Calculated properties

α-cristobalite SiO2(101) with 2.4 OSiMe3 and 2.4 OH per nm², Cl atom (bonded to C of the surface; accepting an H bond from O) of reacted Cl2 (split into CH3Cl (with CH3 from the slab, with no bond to the surface) and Cl (on Si)), coverage 0.61 per nm² by r2SCAN ΔSCF on r2SCAN+rVV10 geometries (remark: its lab check passed, but had no case like this; one of several forms of this termination; other products may be lower) -> core-level Cl 2p3/2 binding energy (from the vacuum level of the adsorbate-free surface, calibrated to one measured line) 205.11 eV
low-density amorphous InGaZnO<sub>4</sub> (5.53 g/cm³), O atom (bonded to 1 In, 1 Ga and 1 Zn at 1.85 to 2.10 Å), quenched, defect-free, sample ID 3 by HSE06 on r2SCAN geometries (remark: such values missed their lab check; a learned potential made the glass) -> quadrupole coupling C_Q of ¹⁷O 5.76 MHz
w-aluminium nitride, Ir<sub>Al</sub> by r2SCAN with HSE06 band edges (remark: spin-orbit coupling matters here, and is left out; less sure for a partly filled d or f shell; the host's gap may be too narrow) -> transition level above valence band (-1/-2) 4.33 eV, transition level below conduction band (-1/-2) 1.27 eV
bare Ru(0001), reaction Hacac → acac* + H* (by O-H scission; Hacac = acetylacetone (enol)), 1.01 nm² cell by rev-vdW-DF2//r2SCAN+rVV10 (remark: r2SCAN+rVV10 missed its lab check on barriers) -> activation barrier (from the adsorbed state) 0.91 eV, transition-state energy (relative to the separated reactants) -0.75 eV
amorphous TiO<sub>2</sub> with 4.1 OH/nm², reaction O-H* + MoCl5 → O-MoCl4* + HCl at a full inhibitor layer of (dimethylamino)trimethylsilane (bound by SiMe3(NMe2) + H* → SiC3H9* + C2H7N; 3.4 per nm²), less one molecule per cell,, A = 1.46 nm², P = 10 Pa by transition-state theory on rev-vdW-DF2//r2SCAN+rVV10 (remark: not checked against measurements; one patch of a glass that a learned potential made; with estimated vibrations) -> log10 of the rate constant of the reaction from the adsorbed state in s⁻¹ (400 °C) 7.4
amorphous In-Zn-O with In:Zn = 1:3, Zn atom (bonded to 4 O; 3.57 Å from the defect) at an O vacancy holding two H (charge 0; as two H on metals; the missing O was bonded to 1 In and 3 Zn; nearest metals Zn at 2.1 Å, Zn at 2.1 Å, Zn at 2.3 Å, In at 2.3 Å and Zn at 3.2 Å) by r2SCAN meta-GGA (remark: such values missed their lab check; a learned potential made the glass; the sign means little, as η is near 1) -> quadrupole coupling C_Q of ⁶⁷Zn -13.9 MHz, field-gradient asymmetry η 0.93
3C-carborundum (space group #216), Se<sub>C</sub> by r2SCAN meta-GGA -> Bader charge of the Se atom (defect charge +2) -1.55 e, Bader charge of the Se atom (defect charge +1) -1.51 e
*CHCHCHCHC + *O → *CHCCHCHC + *OH on Ni(111) by rev-vdW-DF2 (remark: this method missed its lab check; a much lower path may exist) -> activation barrier from the separately adsorbed reactants 1.47 eV
the reaction CH3NC(CH3)NCH2* → CH3NC(CH3)NCH* + H* on Al/Rh-terminated RhAl(110) by harmonic transition-state theory on rev-vdW-DF2 (remark: this method missed its lab check on barriers) -> log10 of the forward rate constant in s⁻¹ (200 °C) 7.1, log10 of the forward rate constant in s⁻¹ (300 °C) 8.2, log10 of the forward rate constant in s⁻¹ (400 °C) 9.0, log10 of the backward rate constant in s⁻¹ (300 °C, per site at unit coverages) 7.7, log10 of the reaction probability per collision from the gas (300 °C) 0.0
clean NiAl(110), surface Ni atom (bonded to 6 Al and 4 Ni, and to Si and I of the adsorbate; 0.1 Å above the adsorbate-free surface's top heavy atom) beside reacted SiI4 (split into Si (on Al and Ni) and 4 × I (on Al and Ni)), at a coverage of 1.08/nm² by RPBE ΔSCF on r2SCAN+rVV10 geometries (remark: its lab check passed, but had no case like this; other products may be lower) -> core-level Ni 2p3/2 binding energy (from the Fermi level, calibrated to one measured line) 852.84 eV, core-level Ni 2p3/2 binding-energy shift (relative to the substrate's own line) -0.04 eV
amorphous-state AlF<sub>3</sub>, reaction Al(HCOO)* + 2 F* → Al vacancy + AlF2(HCOO)(g) at a top Al atom (originally bonded to 5 F), in-plane supercell area: 1.39 nm2 by HSE06-D3(BJ)//r2SCAN+rVV10 (remark: not checked against measurements; one site of one small amorphous model) -> desorption energy of the etch product 4.05 eV
HfSiO<sub>4</sub> with an amorphous structure, one Ne atom, most stable site in a single supercell, center 3.07 Å from the nearest unperturbed host atom, shortest guest–host distance d(Ne–O) = 3.09 Å by r2SCAN+rVV10 (remark: not checked against measurements; a learned potential made the glass) -> solution energy (from the free gas, negative if bound) -0.17 eV, zero-point correction to the solution energy 0.01 eV
O_i point defect near the interface of a-Al<sub>2</sub>O<sub>3</sub> on a-InGaZn<sub>4</sub>O<sub>7</sub>, on the a-Al<sub>2</sub>O<sub>3</sub> side, 2.3 Å from interface 2, bonds to Al: 3 at charge 0, 3 at charge -2 by HSE06 hybrid DFT (remark: one site in one model; the defect moves or rebonds away from this site; not converged with the cell's size; this method missed its lab check; includes rebonding) -> mass-weighted displacement ΔQ between the charge states (0/-2) 14.2 amu^½ Å
gas-phase dissociative ionization e⁻ + TaCl4(acac) → TaCl4 + acac⁺ (rearranged) + 2 e⁻, acac: acetylacetonato by ωB97M-V//ωB97X-D3(BJ) (remark: not checked against measurements) -> thermochemical threshold energy at 0 K 12.53 eV
(La, Na) co-doped Ruddlesden-Popper Sr<sub>2</sub>TiO<sub>4</sub> (1 La and 1 Na on Sr sites per 4 formula units), lowest arrangement found, stress-free, space group Cm, the ideal Ruddlesden-Popper cell's axes a ≤ b by DFT-LDA (remark: the same calculation in PBEsol on the r2SCAN+rVV10 structure missed its lab check) -> optical permittivity along a 5.15, optical permittivity along b 5.15, optical permittivity along c 4.78
Si(001)–Si<sub>4</sub>O<sub>5</sub>N<sub>2</sub> interface, Si atom (bonded to 4 Si at 2.34 to 2.58 Å; 0.7 Å from the defect's centre; 4.5 Å into the Si from the interface) at a Si vacancy (charge -1; spin moment 1 μB; 5.1 Å into the Si from the interface) in a stack by HSE06 ΔSCF (remark: atoms' shifts narrowly missed their lab check; one small model of the interface; the mean of any spin-split line; atoms move off their sites; the defect has rebonded away from its first site; includes a move of the unpaired electrons, which photoemission may not show; the frozen core made Si's shifts 12% too large in test molecules) -> core-level Si 2p binding-energy shift (relative to the mean line inside the Si without the defect) -0.29 eV
gas-phase reaction TiPh(OMe)3 → Ti(OMe)3 + Ph by ωB97M-V//PBE0-D3(BJ) (remark: not checked against measurements) -> bond dissociation enthalpy at 298 K 271.5 kJ/mol, Gibbs energy of reaction at 298 K and 1 bar 211 kJ/mol, Gibbs energy of reaction at 500 K and 1 bar 168 kJ/mol, Gibbs energy of reaction at 700 K and 1 bar 125 kJ/mol
amorphous In-Zn-O with In:Zn = 2:1, In atom (neighbours O at 2.08, 2.08, 2.10 and 2.24 Å; nearest metal Zn at 3.18 Å; 1.9 Å from the defect) with the most spin in its sphere at an O vacancy (charge +1; the missing O was bonded to 3 In; nearest metals In at 1.9 Å, In at 2.1 Å, In at 2.2 Å, Zn at 3.5 Å and Zn at 3.6 Å) by HSE06 on r2SCAN geometries (remark: a learned potential made the glass; the structure isn't a minimum in HSE06; it may ionize in a larger cell; this form is never the stable one in HSE06) -> net s spin on the atom (in its PAW sphere) 0.077 electrons, net p spin on the atom (in its PAW sphere) 0.051 electrons, net d spin on the atom (in its PAW sphere) 0.009 electrons
the gas-phase dissociative ionization e⁻ + SiMe3(OiPr) → SiMe2(OiPr)⁺ + CH3 + 2 e⁻ by ωB97M-V//ωB97X-D3(BJ) (remark: not checked against measurements) -> thermochemical threshold energy at 0 K 9.74 eV
gaseous Si(allyl)H3⁺, doublet, cation of: (allyl)silane by ωB97X-D3(BJ) -> zero-point energy 2.583 eV
amorphous In-Ga-O with In:Ga = 1:1, O atom (bonded to 2 In and 1 Ga; 2.47 Å from the defect) at interstitial H (charge -1; as H on metal; nearest metals Ga at 1.8 Å, In at 2.0 Å, In at 2.7 Å, In at 3.1 Å and In at 3.4 Å) by r2SCAN meta-GGA (remark: not checked against measurements; a learned potential made the glass; usually not the lowest form at this charge; includes a lasting rearrangement of the glass; without the cell's charged background, about 0.2 eV higher per unit of positive charge; with the core hole its sign may differ) -> initial-state O 1s binding-energy shift (relative to its element's mean in the defect-free film) -0.36 eV, initial-state O 1s binding-energy shift (relative to the same atom without the defect) -0.03 eV
the gas-phase dissociation AlMe2(NHtBu)⁺ → AlMe2⁺ + NHtBu by ωB97M-V//ωB97X-D3(BJ) (remark: not checked against measurements) -> dissociation energy at 0 K 2.52 eV
Mn–Xe pair (neutral atoms, isolated), lowest electronic state found, relative to the separated-atom limit by scalar-relativistic Hartree-Fock (remark: not checked against measurements) -> interaction energy (3.5 Å apart) 0.288 eV, interaction energy (3.75 Å apart) 0.177 eV
amorphous Ta2O5 with 4.7 OH per nm², bis(ethylcyclopentadienyl)ruthenium adsorbed, 1.27 nm² cell, gas at 10 Pa by transition-state theory on r2SCAN+rVV10 (remark: not checked against measurements; one patch of a glass that a learned potential made; the slab has a lower form) -> log10 of the equilibrium fractional coverage by the intact molecule, ignoring reactions (250 °C) -1.2
bare Ru(0001) versus amorphous Si3N4 with 4.3 F and 4.3 NH per nm², initial uptake of tricarbonyl(trimethylenemethane)ruthenium after the inhibitor aniline (100 Pa; a full layer wherever it stays), under 10 Pa of precursor by transition-state theory on r2SCAN+rVV10 (no better than guessing on published processes) (remark: this method missed its lab check on sticking probabilities; first steps on ideal surfaces, not a film's selectivity; one patch of a glass that a learned potential made; the slab has a lower form; this approach missed its lab check on selectivity; uptake on Ru(0001) may be too high; uptake on fluorinated Si3N4 may be too low) -> log10 of the uptake rate on Ru(0001) over that on fluorinated Si3N4 (150 °C) 15.0
the gas-phase dissociative electron attachment e⁻ + SiHFClI → SiFClI⁻ + H by B2GP-PLYP-D3(BJ)//ωB97X-D3(BJ) (remark: not checked against measurements) -> thermochemical threshold energy at 0 K 0.86 eV
W(110) (clean surface), reaction HfCp(NMe2)3 → C11H22HfN3* + H* (by C-H scission; HfCp(NMe2)3 = (cyclopentadienyl)tris(dimethylamido)hafnium) at a full inhibitor layer of acetic acid (bound by AcOH → C2H3O2* + ½ H2; 7.4 per nm²), less one molecule per cell,, 1.48 nm² periodic slab model by r2SCAN+rVV10 -> Bader charge of the reacting W atom at the transition state 0.20 e, Bader charge of the reacting C atom at the transition state 0.52 e, Bader charge of the reacting H atom at the transition state -0.28 e
a free-standing (110) film of 5 cation layers cut from α-PbO2-type (Pbcn) GeO2, indexed on a 4.3 × 5.3 × 4.8 Å cell, bare by one-shot HSE06 on r2SCAN+rVV10 orbitals and geometries (remark: not checked against measurements; the k-mesh can miss a band edge) -> electron affinity (from the bulk band edge, mean of both faces) 5.24 eV
Cu2O (space group Pn-3m), P on Cu's site by DD-RSH-CAM (remark: this charge state isn't settled) -> distance from the P atom to its nearest neighbour, O (charge +1) 1.59 Å, displacement of the P atom from the lattice site (charge +1) 0.78 Å, distance from the P atom to its nearest neighbour, O (charge -1) 1.56 Å, displacement of the P atom from the lattice site (charge -1) 0.90 Å, distance from the P atom to its nearest neighbour, O (charge -2) 1.57 Å, displacement of the P atom from the lattice site (charge -2) 0.99 Å
Fd-3m silicon host with nitrogen impurities at 3.12% occupancy of the Si site (1.5×10²¹ cm⁻³), neutral dopants in a periodic supercell, lattice constants fixed at the undoped r2SCAN values, 3m site symmetry, without SOC by TASK on r2SCAN geometries (remark: not checked against measurements; another form is close in energy, and other methods may prefer it) -> share of the conduction band edge on N 6.2 %, spin splitting of the conduction band edge (minority minus majority) -0.307 eV
cubic LiPt<sub>7</sub> (space group #225), DFT-r2SCAN optimised crystal structure by r2SCAN meta-GGA -> mean Fermi velocity 5.35 ×10⁵ m/s
bare Mo(110) versus amorphous Si<sub>3</sub>N<sub>4</sub> with surface densities of 4.3 nm⁻² NH<sub>2</sub> and 4.3 nm⁻² NH, initial uptake of dicarbonyl(methylcyclopentadienyl)(nitrosyl)molybdenum after the inhibitor acetic acid (100 Pa; a full layer wherever it stays), under 10 Pa of precursor by transition-state theory on rev-vdW-DF2//r2SCAN+rVV10 (no better than guessing on published processes) (remark: this method missed its lab check on sticking probabilities; first steps on ideal surfaces, not a film's selectivity; one patch of a glass that a learned potential made; the slab has a lower form; this approach missed its lab check on selectivity; uptake on Si3N4 may be too high) -> log10 of the uptake rate on Mo(110) over that on Si3N4 (150 °C) 20.5